First-principles data

BHCl₂(ads) → BCl₂(ads) + H(ads) on the Mo(111) surface by harmonic transition-state theory on optB88-vdW//rev-vdW-DF2 (remark: the same calculation in rev-vdW-DF2 missed its lab check on barriers; further bonds break past the saddle) => log10 of the forward rate constant in s⁻¹ (200 °C) 5.5, log10 of the forward rate constant in s⁻¹ (300 °C) 6.8, log10 of the forward rate constant in s⁻¹ (400 °C) 7.7, log10 of the backward rate constant in s⁻¹ (300 °C, per site at unit coverages) 9.3, log10 of the reaction probability per collision from the gas (300 °C) 0.0
reaction Ru(tmm)(CO)* → Ru(tmm)* + CO* on Ru(10-15), tmm: trimethylenemethane by harmonic transition-state theory on RPBE//rev-vdW-DF2 => log10 of the forward rate constant in s⁻¹ (200 °C) 10.7, log10 of the forward rate constant in s⁻¹ (300 °C) 11.1, log10 of the forward rate constant in s⁻¹ (400 °C) 11.4, log10 of the backward rate constant in s⁻¹ (300 °C, per site at unit coverages) 12.9
CH₃CHCHC(ads) → CH₂CHCHC(ads) + H(ads) on the Ir(211) surface by harmonic transition-state theory on RPBE//rev-vdW-DF2 => log10 of the forward rate constant in s⁻¹ (200 °C) 5.8, log10 of the forward rate constant in s⁻¹ (300 °C) 7.0, log10 of the forward rate constant in s⁻¹ (400 °C) 7.8, log10 of the backward rate constant in s⁻¹ (300 °C, per site at unit coverages) 2.7